Simulation summary

rhombohedral Zr₃C (R3̄m) | r2SCAN | bulk modulus 114 GPa
orthorhombic Mo₂Pd₃Pt (Pmm2) | r2SCAN | mean Bader basin volume V_Bader of Mo 13.4 Å³ | mean Bader basin volume V_Bader of Pd 15.1 Å³ | mean Bader basin volume V_Bader of Pt 17.1 Å³
Cu6Zn5In (Cmmm) | r2SCAN | copper 3d density of states at the Fermi energy per eV per copper atom 0.065 | zinc 3d density of states at the Fermi energy per eV per zinc atom 0.007 | indium 5s density of states at the Fermi energy per eV per indium atom 0.059 | indium 5p density of states at the Fermi energy per eV per indium atom 0.39
C18H20MnN4O6S2 (P-1) | r2SCAN+rVV10 | energy above hull (E_hull) 191 meV/atom | cohesive energy E_c 4.87 eV/atom | density 1.67 g cm⁻³
trigonal SrYAu₂Ge₂ (P3̄m1) | r2SCAN | hyperbolic spectral bandwidth Δ(ħω) 0.05 eV | average interband dielectric loss factor ε″ over the 800–2500 nm band 28
tetragonal Ag₂MnGeTe₄ (I4̄2m) | r2SCAN+rVV10 | size of the spin moment per manganese atom with spin-orbit interaction included 4.35 Bohr magnetons
monoclinic KAlP₂S₇ (C2) | r2SCAN shifted to the HSE06 gap | direct absorption edge (α = 1 μm⁻¹) 3.78 eV | calculated excess of the optical onset over the energy gap 0.10 eV | direct absorption edge (α = 10 μm⁻¹) 4.01 eV | 589 nm absorption coefficient due to k-conserving transitions 0.00 per μm | ideal solar cell efficiency for a 0.5 μm thick absorber with direct absorption only 0.4 %
orthorhombic CuPd₂Se₂ (Ibam) | r2SCAN | ΔH_f -0.20 eV/atom
orthorhombic CaAu₄In (Cmmm) | r2SCAN | unsigned quadrupole coupling constant (QCC) of In 16.6 MHz | maximum indium nuclear quadrupole resonance (NQR) frequency 2.68 MHz
tetragonal ScHfZnIn (P4mm) | r2SCAN | average interband dielectric loss factor ε″ over the 800–2500 nm band 40
cubic Ti₂Ni (Fd3̄m) | r2SCAN | unscreened Drude plasma frequency ħω_p 1.58 eV | ħω of the lowest plasmon 16.67 eV | solar absorptance at zero transmittance 44 % | visible light transmission (VLT) through a 10 nm film 17 % | average interband dielectric loss factor ε″ over the 800–2500 nm band 36
tetragonal GdBi₂O₄F (P4/mmm) | r2SCAN | n-type DOS effective mass 0.29 mₑ | conduction-band effective DOS at 300 K 4e+18 cm⁻³ | energy separation to the next conduction band of the same spin 3.02 eV | hole eff. mass 1.1 mₑ | m*_DOS,h 2.4 mₑ | effective DOS N_v (T = 300 K) 9.2e+19 cm⁻³